Simulation summary

LaPt6 in R-3m by r2SCAN+rVV10 -> theoretical bandgap energy 0.0 eV
MgIn4Te4 in R-3m by r2SCAN+rVV10 -> magnetic moment per atom 0.0 μB per atom
PrYPt in Pnma by PBEsol (remark: 4f moments left out) -> magnetic moment per atom 0.0 μB per atom
magnesium mercury sulfide MgHgS2 in P-4m2 by G0W0 from r2SCAN -> theoretical G0W0 band gap 1.68 eV
calcium copper oxide CaCu2O3 in Pmmn, (001) facet by r2SCAN+U+rVV10 -> ionization energy 2.3 eV
Sc3Hf2B4N3 in R-3m, (01-18) surface by r2SCAN -> surface energy σ 2.3 J/m²
titanium germanide Ti5Ge4 in P41212 by r2SCAN -> bulk modulus 140 GPa
TiSbTe (010) surface in Immm by r2SCAN -> surface energy σ 0.4 J/m²
titanium platinum indium silicide Ti7Pt8InSi8 in F-43m by r2SCAN -> modulus of elasticity in shear 57 GPa, Young's modulus E 154 GPa
Co2SiP (310) surface in C2/m, no spin by r2SCAN -> surface energy σ 1.8 J/m²
calcium orthovanadate (Ca3V2O8) in C2/m, (310) facet by r2SCAN+U -> surface energy σ 0.7 J/m²
tungsten nickel tin telluride WNi12Sn2Te2 in I4mm by PBEsol -> magnetic moment per atom 0.0 μB per atom